DFT results

Mg2STe (R3m), neutral Te vacancy, 64-atom cell, from the pure elements by r²SCAN => formation enthalpy 3.18 eV
NbMoN (P4/nmm), neutral Mo vacancy, 24-atom cell, from the pure elements by LDA (remark: doubtful: it includes the strain energy of another functional's geometry) => formation enthalpy 3.73 eV
Al6Pt4Ba (#187), neutral Al_Pt center (9-fold site), relative to the pure elements, supercell of 33 atoms by r2SCAN+SOC (remark: doubtful: it includes the strain energy of another functional's geometry) => formation enthalpy 3.10 eV
La5CSe4 (I4), neutral H interstitial, 40-atom cell, from the pure elements by LDA (remark: doubtful: it includes the strain energy of another functional's geometry) => formation enthalpy -0.79 eV
Sn2GaCuO6 (#146), neutral V_Ga center, relative to the pure elements, supercell of 40 atoms by GGA-PBEsol (remark: doubtful: a missing or small moment may come from starting with too little spin, or none) => formation enthalpy 3.85 eV
In3Cu4ScO8 (#10), neutral V_In center (site 2 of 3), relative to the pure elements, supercell of 32 atoms by SevenNet-0 (machine-learned potential) => formation enthalpy 5.68 eV
TlK2Cl3 (#71), neutral Tl_K center, relative to the pure elements, supercell of 30 atoms by HSE => formation enthalpy 2.03 eV
SnFe5 (#164), neutral Sn_Fe center (next to 12 Fe and 2 Sn), supercell size: 36 atoms, chemical potential limit: Sn-rich by r²SCAN (remark: doubtful: it includes the strain energy of another functional's geometry) => formation enthalpy 2.08 eV
RhNb3 (#225), neutral Nb_Rh center, supercell size: 32 atoms, chemical potential limit: Nb-rich by r²SCAN => formation enthalpy -0.42 eV
Ga5In2P4As3 (#8), neutral V_P center (site 3 of 4), relative to the pure elements, supercell of 28 atoms by HSE (remark: doubtful: it includes the strain energy of another functional's geometry) => formation enthalpy 3.96 eV
Ga5Al3P2As6 (Pm), neutral P vacancy (next to 2 Al and 2 Ga), 32-atom cell, from the pure elements by GGA-PBEsol => formation enthalpy 3.32 eV
In3GaP2As2 (P-4m2), neutral P vacancy (next to 2 Ga and 2 In), 32-atom cell, from the pure elements by r2SCAN-L (remark: doubtful: it includes the strain energy of another functional's geometry) => formation enthalpy 2.55 eV
CoRuCaSi2 (#119), neutral V_Ca center, relative to the pure elements, supercell of 25 atoms by r2SCAN+rVV10 => formation enthalpy 3.96 eV
In6N5As (#8), neutral V_In center (site 1 of 4), relative to the pure elements, supercell of 36 atoms by r²SCAN => formation enthalpy 2.98 eV
Pd2ZrSb (#194), neutral V_Zr center, relative to the pure elements, supercell of 32 atoms by GGA-PBEsol => formation enthalpy 3.06 eV
Al2In4N3P3 (#8), neutral V_In center (next to 1 N and 3 P), relative to the pure elements, supercell of 36 atoms by LDA (remark: doubtful: it includes the strain energy of another functional's geometry) => formation enthalpy 2.58 eV